Simulation summary

SrCa5Se6 (space group C2/m)
functional: MS-B86bl
harmonic average of the effective mass of holes over crystal directions: 0.460 m0

WCu$_{3}$ (space group Pm$\bar{3}$m)
functional: PBEsol
remark: doubtful
ρ × λ (directional average): 7.175 10⁻¹⁶ Ω m²

Ba$_{6}$SnGeO$_{2}$ (space group Fm$\bar{3}$m)
functional: CAM-B3LYP
remark: doubtful: the cell and its end members may not have kept one structure
mixing energy relative to Ba$_{3}$SnO and Ba$_{3}$GeO in the Pm$\bar{3}$m structure: 2.742 meV/atom

InSb (space group I4$_{1}$/amd)
functional: HSEsol
remark: doubtful: it relaxed to a cell whose proportions differ from the given one's by over 8%
near-Fermi-level density of states (DOS, window half-width ≈ 0.2 eV): 0.396 states/eV per atom
mean carrier speed at the Fermi energy: 13.36 10⁵ m/s

Pb4SSe2Te (space group P2/m), -1.6% biaxial strain in the (001) plane
functional: r2SCAN
length of lattice vector a: 7.499 Å
lattice parameter b: 4.331 Å
length of lattice vector c: 7.724 Å
crystallographic density D$_{x}$: 8.022 g/cc
average distance from each atom to its closest neighbor: 3.064 Å
smallest first-neighbour distance of sulfur: 3.055 Å

Y$_{2}$AsO$_{2}$ (space group I4/mmm)
functional: PBEsol
elastic stiffness coefficient c$_{33}$: 140.8 GPa
elastic stiffness coefficient c$_{44}$: 13.92 GPa
VRH Poisson's ratio: 0.327
longitudinal wave speed c$_{L}$ in a polycrystal: 4.843 km s⁻¹
transverse wave speed c$_{T}$ in a polycrystalline solid: 2.455 km s⁻¹
elastic Debye temperature θ$_{D}$: 314.4 K

Be$_{2}$CdZnTe$_{4}$ (space group P3m1)
functional: PBEsol
elastic Debye temperature θ$_{D}$: 233.5 K

PbSiGe6 (space group I-4), +1% biaxial strain in the (001) plane
functional: PBEsol
frequency of the lowest Γ-point optical mode (negative values denote imaginary frequencies): 55.38 cm⁻¹

BaSrCa$_{2}$O$_{2}$Te$_{2}$ (space group P3m1), +3.6% biaxial strain in the (0001) plane, other dimensions held
functional: r2SCAN
energy difference ΔE with respect to the unstrained lattice: 18.99 meV/atom
mean in-plane stress (negative in compression): 2.630 GPa

CsRbV$_{2}$N$_{4}$ (space group F$\bar{4}$3m)
functional: LDA
remark: doubtful: it includes the strain energy of another functional's geometry
formation energy from the elements: -1.06 eV per atom

SnGeO$_{4}$ (space group P$\bar{4}$2$_{1}$m)
functional: PBEsol
frequency of the lowest Γ-point optical mode (negative values denote imaginary frequencies): 117.7 cm⁻¹
κ$_{l}$,avg (300 K): 20.80 W m-1 K-1
κ$_{lat}$ ⊥ c at 300 K: 17.77 W m-1 K-1
c-axis phonon thermal conductivity κ$_{ph}$ at T = 300 K: 26.86 W m-1 K-1
average κ$_{L}$ at 300 K (isotopically pure): 21.61 W m-1 K-1

Sc$_{2}$O$_{2}$S (space group P$\bar{3}$m1)
functional: PBEsol
harmonic average of the effective mass of holes over crystal directions: 0.677 m0
polycrystalline shear modulus in the Voigt-Reuss-Hill approximation: 79.12 GPa
Young's modulus E in the Hill approximation: 201.7 GPa
elastic stiffness coefficient c$_{11}$: 244.9 GPa
elastic stiffness coefficient c$_{12}$: 107.4 GPa

AlCl2I (space group C2/m)
functional: G0W0+BSE
E$_{b}$ (lowest direct exciton): 1.411 eV
lowest dipole-allowed exciton energy: 4.992 eV
refractive index n at 589 nm with electron-hole interaction: 1.765

Fe$_{4}$SbAs (space group Imma)
functional: HSE06
remark: doubtful
volume: 15.8 Å3/atom

Ti$_{2}$Al$_{3}$ (space group C2/m)
functional: HISS
calculated energy gap: 0.00 eV

Cs$_{5}$F$_{4}$Br (space group C2/m)
functional: PBEsol
frequency of the lowest Γ-point optical mode (negative values denote imaginary frequencies): 32.71 cm⁻¹
⟨ε$_{∞}$⟩: 2.460
n$_{∞}$ (orientational average): 1.568

Ba2HgTe2F2 (space group P-4m2)
functional: SevenNet-0 (machine-learned potential)
formation energy from the elements: -2.24 eV per atom

Cd$_{4}$SnSe$_{5}$ (space group I4/mmm)
functional: mBEEF
volume: 24.0 Å3/atom

SnTiF$_{6}$ (space group Fm$\bar{3}$m)
functional: r2SCAN
remark: doubtful
electron effective mass m*: 5.15 m0

In$_{3}$AlSb$_{2}$As$_{2}$ (space group C2), at 0.5 GPa
functional: PBEsol
volume: 29.4 Å3/atom

Be4SO3 (space group Amm2), -1% biaxial strain in the (001) plane
functional: SevenNet-0 (machine-learned potential)
volume: 8.7 Å3/atom

Mg6ZnSe3Te4 (space group R3m)
functional: HSE06
formation energy from the elements: -1.11 eV per atom

SnSi4C5 (space group Imm2)
functional: TASK
calculated E$_{g}$ (direct): 1.611 eV

ScIrNiIn (space group F$\bar{4}$3m)
functional: MACE-MPA-0 (machine-learned potential)
polycrystalline shear modulus in the Voigt-Reuss-Hill approximation: 36.21 GPa
Young's modulus E in the Hill approximation: 100.0 GPa
elastic stiffness coefficient c$_{11}$: 157.0 GPa
elastic stiffness coefficient c$_{12}$: 132.5 GPa
elastic stiffness coefficient c$_{44}$: 71.94 GPa
VRH Poisson's ratio: 0.382

MgZn$_{2}$F$_{6}$ (space group P$\bar{3}$1m)
functional: r2SCAN
length of lattice vector a: 5.097 Å
length of lattice vector c: 4.435 Å
crystallographic density D$_{x}$: 4.478 g/cc
average distance from each atom to its closest neighbor: 2.019 Å
smallest first-neighbour distance of fluorine: 2.016 Å
d$_{max}$ from F to its first coordination shell: 2.029 Å

BaSr2Sb2 (space group P-3m1)
functional: HSE06
formation energy from the elements: -1.20 eV per atom

AlSbSiS (space group P3m1)
functional: rev-vdW-DF2
electron effective mass m*: 0.23 m0

TiRh$_{2}$Al$_{3}$ (space group Pm)
functional: r2SCAN+SOC
calculated energy gap: 0.00 eV

MgSO$_{4}$ (space group F$\bar{4}$3m)
functional: r2SCAN
crystallographic density D$_{x}$: 1.700 g/cc
average distance from each atom to its closest neighbor: 1.534 Å
length of lattice vector a: 7.776 Å
shortest distance between magnesium and a neighbouring atom: 1.907 Å
expt.: MgSO4 (orthorhombic): density 2.93 g/cm³

NaCd$_{2}$AlS$_{4}$ (space group I$\bar{4}$2m)
functional: PBEsol
harmonic average of the effective mass of holes over crystal directions: 0.798 m0
polycrystalline shear modulus in the Voigt-Reuss-Hill approximation: 15.36 GPa
Young's modulus E in the Hill approximation: 41.86 GPa
elastic stiffness coefficient c$_{11}$: 75.96 GPa
elastic stiffness coefficient c$_{12}$: 45.81 GPa

YPdCu$_{4}$ (space group R3m), on the lattice of YPdAu4
functional: r2SCAN+SOC
near-Fermi-level density of states (DOS, window half-width ≈ 0.2 eV): 0.503 states/eV per atom

Rb$_{3}$TlCl$_{4}$ (space group I4/mmm), +3% biaxial strain in the (100) plane, other dimensions held
functional: HSE06
calculated E$_{g}$ (direct): 4.860 eV